glassy Si0.63Al0.37ON0.54 by DFT-r2SCAN (remark: a learned potential made the glass) -> static relative permittivity ε_r 6.70
melt-quenched amorphous Ti64Pd28Ca8 by DFT-r2SCAN (remark: a learned potential made the glass) -> density ρ 5.950 g cm⁻³, average coordination number 12.2, average bond length d_avg 2.919 Å, formation energy -0.208 eV per atom
glassy Ta2O5-Bi2O3-La2O3-SiO2 (25.2 mol% Bi2O3, 19.8 mol% SiO2 and 9.9 mol% La2O3, balance Ta2O5) by r2SCAN+rVV10 (remark: a learned potential made the glass) -> density ρ 7.253 g cm⁻³, Young modulus 75.0 GPa, ⟨CN_cation⟩ 5.62, average bond length d_avg 2.113 Å, formation energy -2.73 eV per atom
glassy ZnO-In2O3-GeO2 (23 mol% GeO2 and 14.9 mol% In2O3, balance ZnO) by DFT-r2SCAN (remark: a learned potential made the glass) -> static relative permittivity ε_r 12.3
amorphous Ge20Se41Te39 by r2SCAN+rVV10 (remark: a learned potential made the glass) -> density ρ 4.857 g cm⁻³, Young modulus 16.5 GPa, average coordination number 2.42, average bond length d_avg 2.520 Å, formation energy -0.0600 eV per atom
amorphous Zn74Ge20In6 oxide by r2SCAN+rVV10 (remark: a learned potential made the glass) -> density ρ 5.328 g cm⁻³, Young modulus 85.9 GPa, ⟨CN_cation⟩ 4.26, average bond length d_avg 1.953 Å, formation energy -1.63 eV per atom
glassy Si0.79Al0.13Sr0.08O0.57N0.86 by r2SCAN with HSE06's shift (remark: a learned potential made the glass) -> calculated E_Tauc 4.99 eV, real part of the refractive index at 633 nm 1.839
glassy Te88As12 by r2SCAN with HSE06's shift (remark: a learned potential made the glass) -> real part of the refractive index at 1550 nm 4.944
glassy Sb35Se33Te22Ge10 by r2SCAN with HSE06's shift (remark: a learned potential made the glass) -> real part of the refractive index at 1550 nm 3.900
glassy ZnO-GeO2-WO3 (24 mol% GeO2 and 20 mol% WO3, balance ZnO) by r2SCAN with HSE06's shift (remark: a learned potential made the glass) -> calculated E_Tauc 3.98 eV, real part of the refractive index at 633 nm 1.936
glassy S54.5As24Ge11.5Ga10 by DFT-HSE06 (remark: a learned potential made the glass) -> calculated electronic band gap ignoring tail states 2.43 eV
glassy As45Te30Sb20Ge5 by r2SCAN+rVV10 (remark: a learned potential made the glass) -> density ρ 5.477 g cm⁻³, Young modulus 24.2 GPa, average coordination number 2.82, average bond length d_avg 2.660 Å, formation energy 0.0827 eV per atom
glassy B0.22C0.21N0.22H0.35 (2.696 g/cm3) by DFT-r2SCAN (remark: a learned potential made the glass) -> static relative permittivity ε_r 7.36
glassy S47Ge29As24 by r2SCAN+D3 (remark: a learned potential made the glass) -> formation energy -0.138 eV per atom
glassy S59Ge22As19 by r2SCAN+D3 (remark: a learned potential made the glass) -> formation energy -0.191 eV per atom
glassy ZrO2/B2O3-doped SiO2 (5.1 mol% ZrO2 and 2.6 mol% B2O3) by r2SCAN with HSE06's shift (remark: a learned potential made the glass) -> real part of the refractive index at 633 nm 1.493
glassy Se66Ge29As5 by r2SCAN with HSE06's shift (remark: a learned potential made the glass; this method failed a lab check: Tauc gap, between like materials) -> calculated E_Tauc 1.62 eV
glassy Ge42Se32Ga26 by DFT-r2SCAN (remark: a learned potential made the glass) -> static relative permittivity ε_r 17.5
amorphous Zn50Si20W20Mg10 oxide by r2SCAN+rVV10 (remark: a learned potential made the glass) -> density ρ 5.145 g cm⁻³, Young modulus 73.3 GPa, ⟨CN_cation⟩ 4.51, average bond length d_avg 1.900 Å, formation energy -2.23 eV per atom
glassy Al2O3-SiO2-Li2O (41.9 mol% Al2O3 and 13.2 mol% Li2O, balance SiO2) by r2SCAN with HSE06's shift (remark: a learned potential made the glass) -> calculated E_Tauc 6.00 eV, real part of the refractive index at 633 nm 1.591
glassy Si0.24C0.46N0.3 (2.791 g/cm3) by r2SCAN+rVV10 (remark: a learned potential made the glass) -> Young modulus 275 GPa, average coordination number 3.31, average bond length d_avg 1.629 Å, formation energy -0.195 eV per atom, calculated pressure 2.1 GPa
glassy ZrO2-doped La2O3 (16.5 mol% ZrO2) by r2SCAN+rVV10 (remark: a learned potential made the glass) -> density ρ 6.139 g cm⁻³, Young modulus 80.2 GPa, ⟨CN_cation⟩ 6.30, average bond length d_avg 2.423 Å, formation energy -3.66 eV per atom
amorphous Si70Al30 oxynitride with 30% N by r2SCAN with HSE06's shift (remark: a learned potential made the glass) -> calculated E_Tauc 5.60 eV, real part of the refractive index at 633 nm 1.701
glassy B2O3/Al2O3/Y2O3-doped SiO2 (7.6 mol% B2O3, 4.7 mol% Al2O3 and 4.7 mol% Y2O3) by r2SCAN+rVV10 (remark: a learned potential made the glass) -> density ρ 2.458 g cm⁻³, Young modulus 64.8 GPa, ⟨CN_cation⟩ 4.00, average bond length d_avg 1.682 Å, formation energy -2.99 eV per atom